Calculated properties

Within r2SCAN+rVV10, a 6-atom W cluster on bare monoclinic WO3(001) (lowest form found, unreacted with the surface) (remark: this method missed its lab check; may include a change of the surface itself; an atom lies within the surface; includes the cost of raising sunken adatoms to the surface; rests on an intact structure that is metastable against reacting with the surface) is found to have a binding energy per atom against isolated adatoms (positive if bound) of -0.42 eV and an energy to detach one atom as an isolated adatom of -0.47 eV. Within r2SCAN+rVV10, a 3-atom rhodium nucleus on the clean InP(110) surface (lowest-energy configuration found, surface reaction allowed) (remark: this method missed its lab check; an atom lies within the surface; it reacts with the surface, and a lower structure may well be missing) is found to have a binding energy per atom against isolated adatoms (positive if bound) of 0.73 eV and an energy per atom relative to the bulk metal of 0.25 eV. a 3-atom Sb cluster on monolayer MoTe2 (lowest form found, unreacted with the surface) was studied in r2SCAN+rVV10 (remark: this method missed its lab check), where its binding energy per atom against isolated adatoms (positive if bound) equals 1.56 eV, its energy to detach one atom as an isolated adatom equals 2.29 eV and its binding energy per atom against free atoms (positive if bound) equals 1.97 eV. Co_3 on Cl-terminated Si(100)-(2×1), one Cl per dimer atom (lowest-energy configuration found, surface reaction allowed) was studied in rev-vdW-DF2 (remark: the same calculation in r2SCAN+rVV10 missed its lab check; an atom lies within the surface; the lowest form lies wholly beneath the top layer; it reacts with the surface, and a lower structure may well be missing), where its binding energy per atom against isolated adatoms (positive if bound) equals 0.39 eV, its energy per atom relative to the bulk metal equals 0.74 eV and its binding energy per atom against free atoms (positive if bound) equals 4.43 eV.